Simulation summary

PBEsol on rescaled r2SCAN geometries run on added hydrogen atom in amorphous W36Si14N50, mean over cells, most stable site half filled in equilibrium with ideal H2 gas (remark: not checked against measurements; a site's energy may be too low, if the glass itself settled; a learned potential made the glass) finished: log₁₀[p_gas(25 °C)/bar] = -12.4, log₁₀[p_gas(100 °C)/bar] = -8.5, log₁₀[p_gas(400 °C)/bar] = -1.6
RPBE on rescaled r2SCAN geometries run on added fluorine atom in amorphous Ti35Si22N43, mean over cells, most stable site half filled in equilibrium with ideal F2 gas (remark: not checked against measurements; the glass itself settled at a site, which makes this unsure; a site's energy may be too low, if the glass itself settled; a most stable site has a host atom moved to another place, and a lower one may have been missed; a learned potential made the glass) finished: log₁₀[p_gas(25 °C)/bar] = -118.7, log₁₀[p_gas(100 °C)/bar] = -93.1
RPBE on rescaled r2SCAN geometries run on added argon atom in amorphous Ta2N, mean over cells, most stable site half filled in equilibrium with ideal Ar gas (remark: not checked against measurements; the glass itself settled at a site, which makes this unsure; a most stable site has a host atom moved to another place, and a lower one may have been missed; a site's energy may be too low, if the glass itself settled; a learned potential made the glass) finished: log₁₀[p_gas(25 °C)/bar] = 70.3, log₁₀[p_gas(100 °C)/bar] = 57.5, log₁₀[p_gas(400 °C)/bar] = 34.7